UNiSb (P63/mmc, hexagonal) / GGA-PBEsol (remark: doubtful: this method may have relaxed the cell to another structure than the given one) / density ρ: 12.74 g/cm³ / nearest-neighbor distance averaged over all atoms: 2.759 Å / a: 4.765 Å / lattice constant c: 5.549 Å / average Ni-site bond length (11 nearest neighbors): 2.935 Å
Fe2CoMn3 (P2/m, monoclinic) / r²SCAN (remark: not the ground state; doubtful) / density ρ: 9.150 g/cm³ / nearest-neighbor distance averaged over all atoms: 2.417 Å / a: 4.221 Å / lattice parameter b: 2.423 Å / lattice constant c: 5.951 Å / conventional unit-cell parameter β: 90.40 degrees
MgZn2O3 (I-4m2, tetragonal) / GGA-PBEsol / density ρ: 4.744 g/cm³ / nearest-neighbor distance averaged over all atoms: 1.972 Å / a: 3.242 Å / lattice constant c: 13.53 Å / average O-site bond length (4 nearest neighbors): 1.974 Å
TaPd6Bi (P4/mmm, tetragonal) / r²SCAN / density ρ: 13.08 g/cm³ / nearest-neighbor distance averaged over all atoms: 2.755 Å / a: 4.001 Å / lattice constant c: 8.158 Å / average Ta-site bond length (12 nearest neighbors): 2.763 Å
Hf4SnS9Te (P3m1, trigonal) / rev-vdW-DF2 / density ρ: 6.039 g/cm³ / nearest-neighbor distance averaged over all atoms: 2.574 Å / a: 3.650 Å / lattice constant c: 29.77 Å / average Sn-site bond length (6 nearest neighbors): 2.585 Å
Pb2GeZnTe4 (Cmmm, orthorhombic) / r²SCAN / density ρ: 7.147 g/cm³ / nearest-neighbor distance averaged over all atoms: 2.959 Å / a: 8.960 Å / lattice parameter b: 12.33 Å / lattice constant c: 4.470 Å / average Zn-site bond length (6 nearest neighbors): 3.093 Å
Co4CuSe8 (F-43m, cubic), uniaxial strain ε = -1.2% along [001] / r²SCAN / density ρ: 6.442 g/cm³ / nearest-neighbor distance averaged over all atoms: 2.339 Å / minimum distance from Cu to its nearest neighbors: 2.332 Å / first-shell Cu bond distance (max.): 2.332 Å / mean transverse strain ε_trans: 0.422 %
tungsten phosphide (Fm-3m, cubic) / r²SCAN / density ρ: 11.82 g/cm³ / nearest-neighbor distance averaged over all atoms: 2.471 Å / a: 4.942 Å / smallest separation between any tungsten atom and another atom: 2.471 Å; vs experiment: WP (Pnma): density 12.365 g/cm³ (X-ray)